| compound | space group | system | functional | defect formation enthalpy ΔH$_f$ [eV] |
|---|---|---|---|---|
| ScTi$_5$Co$_6$ | Immm | neutral V$_{\mathrm{Ti}}$ defect (site 1 of 3), 24-atom supercell, referenced to the pure elements | GGA-PBEsol | 1.80 |